Calculated properties

According to AM05, orthorhombic BaCu2Se2(001) surface (21.3 Å film) has an ionization energy of 2.55 eV.

At the HISS level, the (101) surface of InGaTe2 (I4/mcm) (7.8 Å film) shows an ionization energy of 4.63 eV.

At the optB88-vdW level, CsRb4Br5(001) surface (I4/mmm, tetragonal) (17.3 Å film) shows an ionization energy of 5.97 eV.

At the hybrid DFT (HSE06) level, Cs2AgGaCl6(110) surface (Fm-3m, cubic) (7.2 Å film) shows an ionization energy of 7.39 eV.